DFT results

Al2SeS, two-dimensional structure, biaxially strained in plane by +1.5% | r2SCAN+D4 (remark: doubtful) | electron effective mass 0.52 m₀